Ca2Rh3As (space group R-3m) was studied in r2SCAN, where its absorption cross section per particle volume (C_abs/V) for a small sphere immersed in water, 400 to 700 nm equals 21 μm²/μm³ and its absorption cross section per particle volume (C_abs/V) for a small sphere immersed in water, 700 to 1350 nm equals 4.9 μm²/μm³.
Within r2SCAN, rhombohedral Sc2MgPd4Sn (space group R-3m, rhombohedral) is found to have an absorption cross section per particle volume (C_abs/V) for a small sphere immersed in water, 400 to 700 nm of 24 μm²/μm³ and an absorption cross section per particle volume (C_abs/V) for a small sphere immersed in water, 700 to 1350 nm of 5.5 μm²/μm³.
Pr5Bi3 (space group P63/mcm) was studied in r2SCAN+rVV10, where its absorption cross section per particle volume (C_abs/V) for a small sphere immersed in water, 400 to 700 nm equals 13 μm²/μm³ and its absorption cross section per particle volume (C_abs/V) for a small sphere immersed in water, 700 to 1350 nm equals 6.4 μm²/μm³.
Within r2SCAN, cubic YbNiCu4 (space group F-43m, cubic) is found to have an absorption cross section per particle volume (C_abs/V) for a small sphere immersed in water, 400 to 700 nm of 21 μm²/μm³ and an absorption cross section per particle volume (C_abs/V) for a small sphere immersed in water, 700 to 1350 nm of 4.3 μm²/μm³.
Within r2SCAN, Ca2RhPt3Sn4 (space group P-4m2) is found to have an absorption cross section per particle volume (C_abs/V) for a small sphere immersed in water, 400 to 700 nm of 27 μm²/μm³ and an absorption cross section per particle volume (C_abs/V) for a small sphere immersed in water, 700 to 1350 nm of 5.0 μm²/μm³.
Within r2SCAN, tetragonal Fe4CoGa (space group P4/mmm, tetragonal) is found to have an absorption cross section per particle volume (C_abs/V) for a small sphere immersed in water, 400 to 700 nm of 15 μm²/μm³ and an absorption cross section per particle volume (C_abs/V) for a small sphere immersed in water, 700 to 1350 nm of 5.5 μm²/μm³.
Within r2SCAN, cubic Y6Pt13Al4 (space group Im-3m, cubic) is found to have an absorption cross section per particle volume (C_abs/V) for a small sphere immersed in water, 400 to 700 nm of 16 μm²/μm³ and an absorption cross section per particle volume (C_abs/V) for a small sphere immersed in water, 700 to 1350 nm of 4.5 μm²/μm³.
tetragonal BaLa3Ag4 (space group P4/mmm, tetragonal) was studied in r2SCAN, where its absorption cross section per particle volume (C_abs/V) for a small sphere immersed in water, 400 to 700 nm equals 28 μm²/μm³ and its absorption cross section per particle volume (C_abs/V) for a small sphere immersed in water, 700 to 1350 nm equals 9.8 μm²/μm³.
Within r2SCAN, orthorhombic Ag2AuBi (space group Cmcm, orthorhombic) is found to have an absorption cross section per particle volume (C_abs/V) for a small sphere immersed in water, 400 to 700 nm of 15 μm²/μm³ and an absorption cross section per particle volume (C_abs/V) for a small sphere immersed in water, 700 to 1350 nm of 3.9 μm²/μm³.
tetragonal HfCoRu2B (space group P4/mmm, tetragonal) was studied in r2SCAN, where its absorption cross section per particle volume (C_abs/V) for a small sphere immersed in water, 400 to 700 nm equals 7.5 μm²/μm³ and its absorption cross section per particle volume (C_abs/V) for a small sphere immersed in water, 700 to 1350 nm equals 4.4 μm²/μm³.
orthorhombic Pa2H5 (space group Ibam, orthorhombic) was studied in r2SCAN, where its absorption cross section per particle volume (C_abs/V) for a small sphere immersed in water, 400 to 700 nm equals 24 μm²/μm³ and its absorption cross section per particle volume (C_abs/V) for a small sphere immersed in water, 700 to 1350 nm equals 5.8 μm²/μm³.
Within r2SCAN, orthorhombic Ag5S (space group Cmmm, orthorhombic) is found to have an absorption cross section per particle volume (C_abs/V) for a small sphere immersed in water, 400 to 700 nm of 21 μm²/μm³ and an absorption cross section per particle volume (C_abs/V) for a small sphere immersed in water, 700 to 1350 nm of 7.9 μm²/μm³.